DFT results

According to PBEsol, In_3 on β-Si3N4(10-10) (4.5 NH2 nm⁻² and 4.5 NH nm⁻²) (lowest form found, unreacted with the surface) (remark: the same calculation in r2SCAN+rVV10 missed its lab check; the flat form isn't level) has a binding energy per atom against isolated adatoms (positive if bound) of 0.77 eV and a binding energy per atom against free atoms (positive if bound) of 1.54 eV.
At the r2SCAN+rVV10 level, a 4-atom Ir cluster on bare monoclinic WO3(001) (lowest form found, unreacted with the surface) (remark: this method missed its lab check; an atom lies within the surface) shows a binding energy per atom against isolated adatoms (positive if bound) of 1.20 eV and an energy to detach one atom as an isolated adatom of 2.60 eV.
According to HSE06+D3(BJ)//r2SCAN+rVV10, Rh_4 cluster on α-cristobalite SiO2(101) with 4.9 single silanols per nm² (lowest form found, unreacted with the surface) (remark: the same calculation in r2SCAN+rVV10 missed its lab check; may include a change of the surface itself; the intact adatom is only metastable; rests on an intact structure that is metastable against reacting with the surface) has a binding energy per atom against isolated adatoms (positive if bound) of 1.25 eV.